{"compound": "ZrTiSSe3", "space_group": "Pm", "method": "LDA", "electronic DOS in a window of about ±0.2 eV centered on the Fermi energy [states/eV per atom]": 0.157}
{"compound": "Sr3NiN2O", "space_group": "P4/mmm, no. 123", "method": "LDA", "remark": "not the ground state", "electronic DOS in a window of about ±0.2 eV centered on the Fermi energy [states/eV per atom]": 0.389, "spin polarisation in the vicinity of the Fermi level [%]": 3.34, "largest local spin magnetic moment μ_spin [Bohr magnetons]": 0.770}